{"formula": "monoclinic Sn2NbS6", "sg": "C2/m", "xc": "LDA", "remark": "doubtful: it includes the strain energy of another functional's geometry", "E_form [eV per atom]": -0.67}
{"formula": "rhombohedral IrLaAs2", "sg": "R-3m", "xc": "optB88-vdW", "remark": "doubtful: it includes the strain energy of another functional's geometry", "E_form [eV per atom]": -0.83}